Computed values

- Lu₄Fe₃O₁₂ (C2/m): r2SCAN meta-GGA calculated electronic band gap 0.83 eV
- Nd3B2N4 (Immm): DFT (PBE) theoretical density 6.95 g/cc, energy relative to competing phases -7 meV/atom, density of states at the Fermi level 0.13 per eV per atom; vs measured: density = 7.15 g/cm³ (orthorhombic, single crystal, calculated from X-ray cell)
- Mn7ThO12 (Im-3): r2SCAN meta-GGA atomic volume 10.5 Å^3/atom
- La₄AsP₂ (I4̄2d): HSE06 hybrid DFT calculated electronic band gap 0.00 eV
- Mn₂PtTe₃I₂ (P6₃/mmc): r²SCAN+rVV10 calculated electronic band gap 0.70 eV
- Y₅Co₂Zn₄ (P2/m): r2SCAN meta-GGA heat of formation -0.25 eV atom⁻¹
- LiIO₄ (lithium periodate) (P2/c): rev-vdW-DF2 heat of formation -0.77 eV atom⁻¹
- Li₃LuBi₂ (I4̄2d): r²SCAN with spin-orbit coupling r2SCAN spin splitting at the valence band maximum 58 meV, r2SCAN Rashba coefficient αR at the valence band maximum 0.50 eV Å, r²SCAN spin-splitting energy ΔE at the CBM 0.000 meV, Rashba parameter at the conduction band minimum (r2SCAN) 0.08 eV Å, fraction of the CBM spin texture along a single axis (r2SCAN) 50 %
- YNi (Pm3̄m): r2SCAN meta-GGA heat of formation -0.31 eV atom⁻¹
- CaAl₂Si₂ (P3̄m1): DFT (PBE) total magnetic moment per atom 0.00 μB per atom
- perovskite lanthanum lutetium oxide: DFT (PBE) theoretical density 8.05 g/cc, energy relative to competing phases 13 meV/atom, E_coh 7.01 eV atom⁻¹
- HoPd₄Au₃ (I4/mmm): vdW-DF3-opt2 heat of formation -0.52 eV atom⁻¹
- RbFeS₂ (C2): r²SCAN+rVV10 theoretical density 3.41 g/cc, energy relative to competing phases 122 meV/atom, E_coh 3.91 eV atom⁻¹; vs measured: RbFeS2 (C2/c): density = 3.21 g/cm³ (X-ray density, X-ray diffraction)
- RbAgC₂ (P4/mmm): DD-RSH-CAM with spin-orbit coupling calculated Eg^dir − Eg (DD-RSH-CAM) 0.21 eV
- MnFeBeB (Pmc21): r2SCAN meta-GGA maximum local moment m_max 2.42 μ_B, saturation magnetisation μ_0M_s 1.37 T, Fermi-level spin polarization magnitude 24 %, ferromagnetic stabilization energy relative to the lowest competing magnetic order 125 meV per magnetic atom
- LaRhPtGeSi (P4/nmm): r2SCAN meta-GGA atomic volume 18.4 Å^3/atom